Calculated properties

crystal	space group	system	functional	remark	result
Cs2NbSeCl5	I4mm	(100)-oriented surface, slab thickness = 10.9 Å	HSE12	-	CBM depth below vacuum 4.06 eV
NbW2ReSe8	Imm2	neutral W monovacancy (V_{W}), supercell size: 24 atoms, reference: pure elements	HSE06+D3(BJ)	doubtful: it includes the strain energy of another functional's geometry	ΔE_f 5.45 eV
MoIr4Cu3Al4	C2	(100)-oriented surface, slab thickness = 12.2 Å	r2SCAN+SOC	doubtful: it includes the strain energy of another functional's geometry	surface energy per unit area 2.27 J/m²
Cu3NbS3Se	R3m	-	LDA	-	calculated largest eigenvalue gap in the neighborhood of the Fermi level 1.583 eV; calculated E_LUMO − E_HOMO 1.583 eV
Mn4Ir7Ge6	Im-3m	Fe-on-Mn substitution (Fe_{Mn}), 1 out of 8	r2SCAN+rVV10	not the ground state	density of states N(E) averaged over approximately E_F ± 0.4 eV 0.475 states/eV per atom; spin polarisation near the Fermi level 3.77 %; net spin magnetic moment per cell 36.93 Bohr magnetons; maximum site-projected spin moment 4.290 Bohr magnetons
FrRb2TaTe4	I-42m	(100)-oriented surface, slab thickness = 8.7 Å	PBEsol	-	IP 4.84 eV
BaPt4B4	I4/m	(001)-oriented surface, slab thickness = 3.5 Å	PBEsol	-	density of states N(E) averaged over approximately E_F ± 0.2 eV 0.291 states/eV per atom
ZrPdIn2	Cmcm	(001) surface, 13.9 Å film	PBEsol	-	work function φ 4.14 eV